With transition-state theory on optB88-vdW//r²SCAN+rVV10 (no better than guessing on published processes), we obtain for the initial uptake of tetrakis(dimethylamido)hafnium after the inhibitor acetylacetone (enol) (100 Pa; a layer with a one-molecule gap in each cell wherever it stays) on W(110) (bare) against a-Si$_{3}$N$_{4}$ terminated by NH$_{2}$ at 4.3 per nm² and NH at 4.3 per nm² (precursor at 10 Pa) (remark: r2SCAN+rVV10 missed its lab check on sticking probabilities; first steps on ideal surfaces, not a film's selectivity; one patch of a glass that a learned potential made; the slab has a lower form; this approach missed its lab check on selectivity; uptake on W(110) is rough) a log10 of the ratio of the uptake rate on W(110) to that on Si$_{3}$N$_{4}$ at 150 °C of 19.1, a log10 of the ratio of the uptake rate on W(110) to that on Si$_{3}$N$_{4}$ at 250 °C of 15.4 and a log10 of the ratio of the uptake rate on W(110) to that on Si$_{3}$N$_{4}$ at 350 °C of 13.0.